DFT results

Formula	Space group	Case	Method	Remark	Result
silicon carbide	F-43m	substitutional Al on the Si site at the C-core 30° Shockley partial, Burgers vector 1/6⟨112⟩, line along ⟨110⟩, glide plane (111), core structure: glide set, with its core atoms paired along the line, one defect per 12.3 Å of line	HSE06 on r2SCAN geometries	not checked against measurements	most stable charge state at the dislocation core with the Fermi level at mid-gap -1 e; thermodynamically stable defect charge state in bulk, midgap Fermi level -1 e
the aqueous cleavage of the Ga-O bond of GaF2(H2O)-OGa(OH)2(H2O) (a cluster model of Ga2O3) by HF with H3O⁺	-	3 further explicit waters, etchant at 1 mol/L, its parts already together, a path on which the metal first binds the new group	PBE0-D3(BJ)/SMD//B3LYP-D4	this method missed its lab check; includes the metal's uptake of water; the metal may hold too few waters; forms with a further bridge, which can be much lower, were left out	G_rel of the reactant complex (RC) at 25 °C, with the infinitely separated reactants set to zero -34.9 kJ mol⁻¹; ΔG at 25 °C from the separated reactants to the first transition state (Ga–F bond formation with hydrogen transfer) -31.3 kJ mol⁻¹; Gibbs free energy of the first intermediate (bond intact, new non-water ligand on the metal) relative to the separated reactants at 25 °C -49.0 kJ mol⁻¹; Gibbs energy ΔG of transition state 2 (transfer of hydrogen) relative to the infinitely separated reactants at 25 °C -16.0 kJ mol⁻¹; ΔG of the second intermediate vs. separated reactants (bond intact, new ligand other than H2O on the metal, 25 °C) -18.2 kJ mol⁻¹; ΔG(TS3, Ga–O cleavage + H transfer) vs. separated reactants at 25 °C -6.1 kJ mol⁻¹